According to WC, Hf$_3$Bi [Pm-3n] (lattice parameters set to Nb$_3$Bi values) has a DOS within ~0.2 eV of E$_F$ of 1.081 states/eV per atom.
According to r2SCAN+rVV10, VNi5 [C2/m] (+1.5% uniaxial strain along [001], other dimensions held) has a DOS within ~0.2 eV of E$_F$ of 0.998 states/eV per atom, a ΔE vs. the undeformed cell of 2.892 meV per atom and a stress along the uniaxial loading direction (positive for tension) of 5.634 GPa.
At the WC level, Sc$_2$ZnAl [P4/mmm] (ε$_{biax}$ = +3% in the (110) plane, all other strains zero) shows a DOS within ~0.2 eV of E$_F$ of 0.693 states/eV per atom and a mean magnitude of the group velocity on the Fermi surface of 3.363 10⁵ m/s.
According to HSE12s+SOC, SnPbGe$_2$Te$_6$ [P312] ((0001) in-plane biaxial strain of +0.5%) has a DOS within ~0.2 eV of E$_F$ of 0.228 states/eV per atom.
According to BEEF-vdW, Sn4PbGeSi2 [Cm] (+3% biaxial strain in the (001) plane) has a DOS within ~0.2 eV of E$_F$ of 0.184 states/eV per atom, a ΔE vs. the undeformed cell of 11.56 meV per atom and a mean in-plane stress σ$_∥$ (positive = tensile) of 1.852 GPa.
At the PBEsol+SOC level, ZrIrCoAl [F-43m] ((001) in-plane biaxial strain of -1.2%) shows a DOS within ~0.2 eV of E$_F$ of 0.406 states/eV per atom, a largest atomic spin magnetic moment of 0.936 μB and a maximum absolute m$_{orb}$ over all atomic sites of 0.014 μB.
At the HISS level, V$_5$RhSi$_2$ [P-4m2] (lattice parameters set to V$_5$RhGa$_2$ values) shows a DOS within ~0.2 eV of E$_F$ of 0.517 states/eV per atom.
According to DFT-PBEsol, Zr2GaP [R-3m] has a DOS within ~0.2 eV of E$_F$ of 0.348 states/eV per atom, a mean magnitude of the group velocity on the Fermi surface of 3.426 10⁵ m/s, an isotropic shear modulus μ (Hill approximation) of 41.40 GPa, an isotropic Young's modulus in the Voigt–Reuss–Hill (VRH) scheme of 111.8 GPa, a single-crystal elastic constant C11 of 189.7 GPa and a single-crystal elastic constant C12 of 83.08 GPa.
At the DFT-r2SCAN level, Ti$_4$NiPd [P4/mmm] shows a DOS within ~0.2 eV of E$_F$ of 0.666 states/eV per atom.
According to r2SCAN+SOC, Ca$_2$Cu$_2$AsSb [P-6m2] ((10-10) in-plane biaxial strain of +1.2%) has a DOS within ~0.2 eV of E$_F$ of 0.155 states/eV per atom, a ΔE vs. the undeformed cell of 2.335 meV per atom and a mean in-plane stress σ$_∥$ (positive = tensile) of 1.423 GPa.
According to DFT (LDA), LaYPt$_2$B$_2$N$_2$ [P4mm] has a DOS within ~0.2 eV of E$_F$ of 0.276 states/eV per atom.
At the DFT-r2SCAN level, WZrSi$_2$ [P2$_1$/m] shows a DOS within ~0.2 eV of E$_F$ of 0.352 states/eV per atom.
According to DFT-r2SCAN, IrNiCu [I4mm] (at 10 GPa) has a DOS within ~0.2 eV of E$_F$ of 1.181 states/eV per atom and a mean magnitude of the group velocity on the Fermi surface of 2.868 10⁵ m/s.
At the optPBE-vdW level, Hf2W3Mn [R-3m] (on the lattice of Hf2Cr3Mn) shows a DOS within ~0.2 eV of E$_F$ of 0.627 states/eV per atom.
According to DFT-PBEsol, Cs$_2$KPdCl$_5$F [Cm] (lattice parameters set to Rb$_2$KPdCl$_5$F values) (remark: doubtful: the average over energy may be far from the value at the Fermi level itself, and can even change the other way) has a DOS within ~0.2 eV of E$_F$ of 0.506 states/eV per atom.
At the HISS level, inverse perovskite Sc$_3$InN (-3.6% strain applied along the [110] axis) shows a DOS within ~0.2 eV of E$_F$ of 0.402 states/eV per atom, a ΔE vs. the undeformed cell of 17.85 meV per atom and a stress along the uniaxial loading direction (positive for tension) of -9.326 GPa.
According to mBEEF, CoPt$_8$ [I4/mmm] has a DOS within ~0.2 eV of E$_F$ of 1.040 states/eV per atom, a spin polarization near E$_F$ of -13.52 % and a largest atomic spin magnetic moment of 2.329 μB.
At the DFT-PBEsol level, HfPtCuIn [F-43m] shows a DOS within ~0.2 eV of E$_F$ of 0.366 states/eV per atom, a mean magnitude of the group velocity on the Fermi surface of 4.638 10⁵ m/s, an isotropic shear modulus μ (Hill approximation) of 40.37 GPa, an isotropic Young's modulus in the Voigt–Reuss–Hill (VRH) scheme of 112.1 GPa, a single-crystal elastic constant C11 of 184.2 GPa and a single-crystal elastic constant C12 of 157.9 GPa.
According to AM05, Sr$_2$TiNbO$_6$ [I4/m] (+2% strain applied along the [110] axis) has a DOS within ~0.2 eV of E$_F$ of 0.212 states/eV per atom.
According to SCAN, iron diantimonide [I4/mcm] has a DOS within ~0.2 eV of E$_F$ of 0.478 states/eV per atom, a spin polarization near E$_F$ of -26.60 % and a largest atomic spin magnetic moment of 2.767 μB.
At the DFT (LDA) level, Y$_2$NiZn [P4/mmm] shows a DOS within ~0.2 eV of E$_F$ of 0.624 states/eV per atom.
According to LDA (VWN), Sc$_2$GeO [P6$_3$/mmc] has a DOS within ~0.2 eV of E$_F$ of 0.472 states/eV per atom.
According to DFT-PBEsol, LaAgSn [F-43m] has a DOS within ~0.2 eV of E$_F$ of 0.107 states/eV per atom, an isotropic shear modulus μ (Hill approximation) of 30.26 GPa, an isotropic Young's modulus in the Voigt–Reuss–Hill (VRH) scheme of 79.32 GPa, a single-crystal elastic constant C11 of 118.9 GPa, a single-crystal elastic constant C12 of 45.35 GPa and a single-crystal elastic constant C44 of 26.55 GPa.
According to r2SCAN+SOC, SrAuPtSi$_2$ [I-4m2] has a DOS within ~0.2 eV of E$_F$ of 0.439 states/eV per atom.